PET-OMat-S+D3(BJ) (machine-learned potential) gives ordered Zn0.25Hg0.75Se (#8) a bulk modulus of 48 GPa.
DFT-PBEsol gives CaCdF4 (#123) a bulk modulus of 98 GPa.
MACE-MPA-0 (machine-learned potential) predicts that CaAu2AgZn2 (#164) has a bulk modulus of 57 GPa.
HSEsol predicts that TiCrSi3C5 (#156) has a bulk modulus of 212 GPa.
DFT-PBEsol gives Sn2SiGe2 (Cm) a bulk modulus of 57 GPa.
PBEsol+SOC predicts that LaYAuZn (#216) has a bulk modulus of 72 GPa.
DFT-r2SCAN gives BeInAlTe4 (#82) a bulk modulus of 36 GPa.
DFT-PBEsol gives KSnSeS2 (#1) a bulk modulus of 18 GPa.